1. bare C54 TiSi₂(001) surface, tetrakis(dimethylamido)hafnium adsorbed on a full inhibitor layer of acetic acid (bound by AcOH → C2H3O2* + H*; 3.2 per nm²), 1.57 nm² cell: transition-state theory on rev-vdW-DF2//r²SCAN+rVV10 (remark: not checked against measurements; the slab has a lower form; with estimated vibrations) Arrhenius E_a for molecular desorption at 250 °C 0.68 eV, log10 of the rate coefficient for molecular desorption in s⁻¹ at 150 °C 11.0, log10 of the rate coefficient for molecular desorption in s⁻¹ at 250 °C 12.6
2. near-interfacial nitrogen vacancy in the Si₃N₄/Si(001) system, 2.1 Å into the amorphous Si3N4 from interface 1, total charge +2, reaction: H in the N vacancy → the vacancy + H on a nearby anion: DFT-HSE06 (remark: one path at one site in one model; the products have a lower arrangement; not checked against measurements) energy change of the reaction (products minus reactants) 0.88 eV